crystal & system & functional & remark & result \\
\hline
a shorted capacitor of polar (Pca21) Hf0.5Zr0.5O2 (001) between W(110) electrodes & 10 cation planes thick, ordered alloy, bcc W strained to fit the film, abrupt single-domain model, polarization counted from cubic fluorite & r2SCAN+rVV10 & this method missed its lab check; includes any change in the interface's bonding & change in the interfacial barrier E_C − E_F on ferroelectric switching (P away from minus toward the electrode) -0.37 eV; ferroelectric modulation of the electron barrier height after scaling to a thick film (polarisation away from minus towards the electrode) -0.35 eV; effective charge-screening length l_eff -0.028 Å \\
a shorted capacitor of wurtzite AlN (0001) between Ta-ended TaC(111) electrodes & 8 cation planes thick, rock-salt TaC strained to fit the film, abrupt single-domain model & TASK on r2SCAN+rVV10 geometries & the same calculation in r2SCAN+rVV10 missed its lab check; includes any change in the interface's bonding & change in the interfacial barrier E_C − E_F on ferroelectric switching (P away from minus toward the electrode) 0.94 eV \\